r2SCAN+rVV10 predicts that NbAgCu4 (F-43m) has a V/N of 13 Å³/atom.
r2SCAN gives HgCd3S2Te2 (Pmm2) a B0 of 49 GPa.
AM05 gives YGe3 (yttrium germanide) (Cmcm) (remark: doubtful: it includes the strain energy of another functional's geometry) an E_form of -0.5 eV atom⁻¹.
PET-OMat-S (machine-learned potential) predicts that intermetallic Ir3NiCu2 (P4mm) has a lowest zone-center optical phonon frequency (negative if imaginary) of 69.38 cm-1.